Computed values

optB88-vdW//rev-vdW-DF2 run on dissociation of adsorbed SiCl2N(CH3)2 into adsorbed N(CH3)2 and SiCl2 on Si-terminated hexagonal MoSi2(10-11) (remark: not checked against measurements) finished: reaction energy relative to isolated adsorbed species, without coadsorbate interactions = -0.16 eV
HSE06 run on 3C-silicon carbide (space group F-43m), platinum replacing carbon, neutral (remark: from a small supercell, whose images affect the defect strongly) finished: Pt–Si distance to the 3 nearest Si neighbors = 2.25 angstrom, stretching force constant between platinum and each of its 3 nearest silicon atoms = 13.6 eV/Å², interatomic distance r(Pt–Si) to the 4th closest Si atom = 2.28 angstrom, spring constant along the line from platinum to the 4th closest silicon atom = 12.7 eV/Å²
r²SCAN+rVV10 run on slab model of the orthorhombic Pca21 Hf0.5Zr0.5O2 (100) surface (free-standing, 6 cation layers), polar axis c, Hf and Zr in alternate planes, 1×2 cell, bare, doped with 1 Sr for Hf and 1 O vacancy per 51 Å² cell, dopants in the middle layers (remark: not checked against measurements) finished: solution energy relative to rock-salt SrO and monoclinic HfO2 = 1.312 eV per Sr
harmonic transition-state theory on rev-vdW-DF2 run on the reaction CNH2* → NH2* + C* on Ru/Si-terminated CsCl-type RuSi(110) (remark: this method missed its lab check on barriers; the surface itself rearranges; a lower minimum than the products' lies just after the saddle) finished: log10 of the backward rate constant in site⁻¹ s⁻¹ at 300 °C and unit coverages = 4.8
HSE06 on r²SCAN geometries run on a-In-Ga-O (cation ratio In:Ga = 1:5), In atom (neighbours O at 2.06, 2.15, 2.18 and 2.24 Å; nearest metal Ga at 3.04 Å; 3.74 Å from the defect) with the most spin in its sphere at an O vacancy holding one H (charge 0; as H on metal; the missing O was bonded to 3 Ga; nearest metals Ga at 1.8 Å, Ga at 2.1 Å, Ga at 2.3 Å, Ga at 3.2 Å and Ga at 3.3 Å) (remark: a learned potential made the glass; it may ionize in a larger cell; this form is never the stable one in HSE06) finished: Ns↑ − Ns↓ in the atom's PAW sphere = 0.105 electrons, α minus β p-electron population in the atom's PAW sphere = 0.054 electrons, d-projected spin population within the atomic PAW sphere = 0.014 electrons
B3LYP-D4/C-PCM run on the intermediate in the aqueous cleavage of the Si-O bond of Si(OSi(OH)3)2F-OSi(OH)3 (a cluster model of SiO2) by H3PO4, 3 further explicit waters, etchant at 1 mol/L, associative path; at this point: adduct finished: Si–O_LG distance (LG: leaving group) = 1.653 angstrom
r²SCAN+rVV10 run on (0001)-oriented ruthenium with a clean surface, 0.76 nm² cell finished: surface work function = 5.08 eV
binary-encounter-Bethe (BEB) theory on Hartree-Fock orbitals with an ωB97M-V threshold run on gaseous GaO, name: gallium monoxide (remark: not checked against measurements) finished: peak total electron-impact ionisation cross-section = 4.12 Å², electron energy E_max at peak ionization cross section = 86 eV